DFT (r2SCAN) gives Sc6BiO12 (space group R-3) a unit-cell parameter a of 9.409 Å and a c lattice constant of 8.755 Å.
hybrid DFT (HSE06) predicts that a (1 1 0)-oriented Pb3SnSe4 surface (space group P4/mmm) (12.1 Å film) has a mean NN distance of 2.823 Å, a height difference between the highest and lowest nuclei in the film of 9.172 Å and a shortest nearest-neighbor distance of 2.719 Å.
hybrid DFT (HSE06) gives a slab cut parallel to the (110) plane of Fe4Ir (about 9 Å thick ({310} on the underlying cubic axes), with Ru for the outermost Fe) a magnetic moment of 2.3 Bohr magnetons per atom.
DFT (r2SCAN) gives a (1 1 0)-oriented TaMn4Al3 surface (space group P4/mmm) (8.5 Å film) a mean density of states in a window of roughly ±0.2 eV centred on EF of 0.584 states/eV per atom, a spin polarisation of the electronic states near the Fermi level of -22.05 % and a highest spin moment of any atom of 3.696 μ_B.
DFT (PBEsol) gives the neutral V_Ir defect in Sc4IrCu2In (space group R-3m) (32-atom cell, from the pure elements) a formation enthalpy of 3.0 eV.
DFT (r2SCAN) gives the (001) surface of Cs2VF4 (space group I4/mmm) (21.9 Å film) (remark: not the ground state) a highest spin moment of any atom of 2.418 μ_B.
DFT (PBEsol) predicts that SrTeO4 (space group C2/c) (remark: without LO-TO splitting) has a highest Γ-point phonon frequency of 774 cm^-1.
DFT-LDA gives a (1 0 0)-oriented CoVO4 surface (space group C2/m) (11.0 Å film) (remark: doubtful: it includes the strain energy of another functional's geometry) a surface energy of 1.3 J/m^2.
SOGGA predicts that Cd substituting for In (site 1 of 2) in In2Al4N5As (space group P3m1) (1 in 6) has a substitutional energy of 0.5 eV.
DFT (PBEsol) predicts that the Si_Sb defect (4-fold site) in LaCuPdSb2 (space group Cmme) (1 in 12) has a mean density of states in a window of roughly ±0.4 eV centred on EF of 0.416 states/eV per atom.
r2SCAN+rVV10 gives NbTi2TeSe5 (space group Cm) a density of 5.549 g cm⁻³, a mean NN distance of 2.574 Å, a unit-cell parameter a of 16.63 Å, a cell parameter along the b axis of 3.542 Å, a c lattice constant of 7.663 Å and a conventional unit-cell parameter β of 109.4 deg.
WC predicts that RbAgO2 (space group Cmcm) (remark: doubtful: it includes the strain energy of another functional's geometry) has a formation energy of -0.7 eV/atom.
r2SCAN+D3(BJ)-ATM predicts that Ti substituting for Ga in GaS (space group R-3m) (1 in 14) has a net spin magnetic moment per cell of 1 μ_B and a highest spin moment of any atom of 0.782 μ_B.
DFT (r2SCAN) predicts that a (11-20)-oriented MgHg3S3Se surface (space group R3m) (8.3 Å film) has a surface energy of 0.3 J/m^2.
MACE-MPA-0 (machine-learned potential) gives Ge3Si (space group I-42d) a volume per atom of 22 A^3/atom.
PET-MAD-S 1.6 (machine-learned potential) predicts that the neutral In_Au defect in Au3In (space group Pm-3m) (32-atom cell, Au-rich) has a formation enthalpy of 0.6 eV.